When TlScP₂S₇ [C2, no. 5] is calculated with r2SCAN+rVV10, the ρ_calc is 3.37 g cm⁻³, the energy relative to the most stable decomposition products is -7 meV atom⁻¹ and the cohesive energy is 3.99 eV atom⁻¹.

When La2RhGe2 [C2/m] is calculated with PBE, the ρ_calc is 7.14 g cm⁻³, the energy relative to the most stable decomposition products is 6 meV atom⁻¹, the cohesive energy is 5.21 eV atom⁻¹ and the density of states at the Fermi level is 0.76 per eV per atom.

We ran r2SCAN on MnVO(AsO₄) [C2/c, no. 15] and found that its ρ_calc is 4.49 g cm⁻³, its energy relative to the most stable decomposition products is 122 meV atom⁻¹ and its cohesive energy is 5.06 eV atom⁻¹.

When Rb₂Pb(TeO₃)₂ [R-3m, no. 166] is calculated with r2SCAN, the ρ_calc is 5.31 g cm⁻³, the energy relative to the most stable decomposition products is 24 meV atom⁻¹ and the cohesive energy is 3.76 eV atom⁻¹.

As measured, HfO2 (Fm-3m) has a density of 10.3 g/cm³ (fluorite, high-temperature phase). As measured, HfO2 (monoclinic, P21/c) has a cohesive energy of 7.81 eV per atom (atomization enthalpy at 298 K, thermochemical cycle). When cubic HfO₂ is calculated with r2SCAN, the ρ_calc is 10.80 g cm⁻³, the energy relative to the most stable decomposition products is 81 meV atom⁻¹ and the cohesive energy is 7.74 eV atom⁻¹.

When La2CuO4 (Cmce) is measured, the density is 7.03 g/cm³ (single crystal, annealed in N2). We ran r2SCAN on La₂CuO₄ [P4/nmm, no. 129] and found that its ρ_calc is 6.89 g cm⁻³, its energy relative to the most stable decomposition products is 15 meV atom⁻¹ and its cohesive energy is 6.16 eV atom⁻¹.

When Ca₂FeGaO₅F [Cc, no. 9] is calculated with r2SCAN+U, the ρ_calc is 4.60 g cm⁻³.

When YRu2Ga2 [I4/mmm] is calculated with r2SCAN, the ρ_calc is 7.98 g cm⁻³, the cohesive energy is 4.93 eV atom⁻¹ and the density of states at the Fermi level is 0.528 per eV per atom.

When Na₂AgMnCl₆ [P2₁/c, no. 14] is calculated with r2SCAN+U, the ρ_calc is 3.14 g cm⁻³, the energy relative to the most stable decomposition products is 6 meV atom⁻¹ and the density of states at the Fermi level is 0.16 per eV per atom.

We ran r2SCAN+U on Mn₂WMoO₆ [P1, no. 1] and found that its ρ_calc is 6.83 g cm⁻³.

When Ra₂BaTeO₆ [R-3, no. 148] is calculated with r2SCAN, the ρ_calc is 7.66 g cm⁻³ and the cohesive energy is 4.86 eV atom⁻¹.

When HfB₆ [Pm-3m, no. 221] is calculated with r2SCAN, the ρ_calc is 6.18 g cm⁻³, the energy relative to the most stable decomposition products is 549 meV atom⁻¹, the cohesive energy is 6.13 eV atom⁻¹ and the density of states at the Fermi level is 0.20 per eV per atom.

We ran r2SCAN on Ba3Ti2Tc2O11 [Cmm2] and found that its ρ_calc is 6.36 g cm⁻³, its energy relative to the most stable decomposition products is 32 meV atom⁻¹ and its cohesive energy is 6.11 eV atom⁻¹.

When Na₉Ba₄O [R3, no. 146] is calculated with r2SCAN, the ρ_calc is 2.07 g cm⁻³, the energy relative to the most stable decomposition products is 28 meV atom⁻¹, the cohesive energy is 1.87 eV atom⁻¹ and the density of states at the Fermi level is 0.65 per eV per atom.

When UNiP [P6₃/mmc, no. 194] is calculated with r2SCAN, the ρ_calc is 10.57 g cm⁻³, the energy relative to the most stable decomposition products is -41 meV atom⁻¹, the cohesive energy is 5.50 eV atom⁻¹ and the density of states at the Fermi level is 0.51 per eV per atom.

When Pb3Hg2Br6 [C2/m] is calculated with r2SCAN+rVV10, the ρ_calc is 7.40 g cm⁻³ and the cohesive energy is 2.59 eV atom⁻¹.

We ran r2SCAN on CaNi₆ [I4/mmm, no. 139] and found that its ρ_calc is 7.39 g cm⁻³, its energy relative to the most stable decomposition products is 111 meV atom⁻¹, its cohesive energy is 4.24 eV atom⁻¹ and its density of states at the Fermi level is 0.94 per eV per atom.

We ran r2SCAN on Li₂SrCaN₂ [P-4m2, no. 115] and found that its ρ_calc is 2.83 g cm⁻³, its energy relative to the most stable decomposition products is 4 meV atom⁻¹ and its cohesive energy is 3.46 eV atom⁻¹.

When K₃Nb₃V₂O₁₄ [P-3m1, no. 164] is calculated with r2SCAN+rVV10, the ρ_calc is 3.68 g cm⁻³, the energy relative to the most stable decomposition products is 69 meV atom⁻¹ and the cohesive energy is 5.99 eV atom⁻¹.

When K₂NiP₂ [Cmcm, no. 63] is calculated with PBE, the ρ_calc is 2.63 g cm⁻³, the energy relative to the most stable decomposition products is -33 meV atom⁻¹ and the cohesive energy is 3.18 eV atom⁻¹.

When brannerite-type MnV₂O₆ [C2/m, no. 12] is calculated with r2SCAN+U, the ρ_calc is 4.14 g cm⁻³ and the energy relative to the most stable decomposition products is -17 meV atom⁻¹.

When Mg₂SiS₄ [Pna2₁, no. 33] is calculated with r2SCAN, the ρ_calc is 2.13 g cm⁻³, the energy relative to the most stable decomposition products is 88 meV atom⁻¹ and the cohesive energy is 4.08 eV atom⁻¹.

When Ti2RuRh [Fm-3m] is calculated with r2SCAN, the ρ_calc is 8.56 g cm⁻³, the cohesive energy is 6.07 eV atom⁻¹ and the density of states at the Fermi level is 0.834 per eV per atom.

When LiMg₂InTe₄ [Pmn2₁, no. 31] is calculated with r2SCAN+rVV10, the ρ_calc is 4.26 g cm⁻³, the energy relative to the most stable decomposition products is 5 meV atom⁻¹ and the cohesive energy is 3.12 eV atom⁻¹.

Experimentally, BiOF (zavaritskite, P4/nmm) has a density of 9.21 g/cm³ (calculated from X-ray cell). When BiOF [P4mm, no. 99] is calculated with PBE, the ρ_calc is 8.27 g cm⁻³, the energy relative to the most stable decomposition products is 65 meV atom⁻¹ and the cohesive energy is 4.00 eV atom⁻¹.

We ran r2SCAN+rVV10 on Cs₂YGaBr₆ [R-3, no. 148] and found that its ρ_calc is 4.04 g cm⁻³ and its cohesive energy is 3.60 eV atom⁻¹.

As measured, KCdCl3 (E24, Pnma) has a density of 3.33 g/cm³. When KCdCl3 [R-3] is calculated with r2SCAN+rVV10, the ρ_calc is 3.03 g cm⁻³, the energy relative to the most stable decomposition products is 46 meV atom⁻¹ and the cohesive energy is 3.01 eV atom⁻¹.

We ran r2SCAN+rVV10 on Np2C [R-3m] (no spin) and found that its ρ_calc is 17.76 g cm⁻³, its cohesive energy is 5.78 eV atom⁻¹ and its density of states at the Fermi level is 1.218 per eV per atom.

We ran PBE on LaCoSn [Pnma] (no spin) and found that its ρ_calc is 7.90 g cm⁻³, its cohesive energy is 4.59 eV atom⁻¹ and its density of states at the Fermi level is 0.54 per eV per atom.

We ran r2SCAN on UPtGe [R3m] and found that its ρ_calc is 12.42 g cm⁻³, its energy relative to the most stable decomposition products is 185 meV atom⁻¹, its cohesive energy is 5.69 eV atom⁻¹ and its density of states at the Fermi level is 0.77 per eV per atom.

When Pd2HgIn [Fm-3m] is calculated with r2SCAN, the ρ_calc is 12.59 g cm⁻³, the energy relative to the most stable decomposition products is 41 meV atom⁻¹, the cohesive energy is 3.16 eV atom⁻¹ and the density of states at the Fermi level is 0.35 per eV per atom.

We ran r2SCAN on NbAg [P4/nmm, no. 129] and found that its ρ_calc is 9.30 g cm⁻³, its energy relative to the most stable decomposition products is 258 meV atom⁻¹, its cohesive energy is 4.39 eV atom⁻¹ and its density of states at the Fermi level is 0.76 per eV per atom.